First-principles data

[r²SCAN] InGaZnO₄ quenched into the amorphous state at 270 K ps⁻¹, O atom (neighbours Ga at 1.85 Å (which has 5 O), Zn at 1.99 Å (3 O), In at 2.10 Å (6 O); 2.76 Å from the defect) at an O vacancy holding one H (charge +1; as H on metal; the missing O was bonded to 2 In and 2 Zn; nearest metals Zn at 1.8 Å, Zn at 1.8 Å, In at 2.6 Å, In at 2.7 Å and Ga at 2.8 Å) (remark: such values missed their lab check; a learned potential made the glass): oxygen-17 quadrupolar coupling C_Q = 2.74 MHz, quadrupole asymmetry parameter η = 0.79